| Compound | Symmetry | System | Method | Remark | Highest phonon wavenumber at q = 0 (without LO–TO splitting) [cm⁻¹] |
|---|---|---|---|---|---|
| AlGa2PAs2 | I-4m2, tetragonal | - | PBE | without LO-TO splitting | 377 |
| AgLaSTe | P21/c, monoclinic | - | MACE-MPA-0 (machine-learned potential) | without LO-TO splitting | 237 |
| Sn2GeSiO8 | Cmm2, orthorhombic | -1.5% biaxial strain in the (010) plane | PBE | without LO-TO splitting | 825 |
| CuScGaC2 | P-4m2 | - | SevenNet-0 (machine-learned potential) | without LO-TO splitting | 516 |
| gallium telluride | - | 2D sheet, +2.4% biaxial strain in its plane | r2SCAN | without LO-TO splitting | 283 |
| Heusler AlPd2Mn | - | - | PBEsol | without LO-TO splitting | 265 |
| Sc2InN3 | Immm, orthorhombic | on the lattice of YSc2N3 | PBE | without LO-TO splitting | 500 |
| ScTeCl | - | sheet, +1% biaxial strain in its plane | PBEsol | without LO-TO splitting | 291 |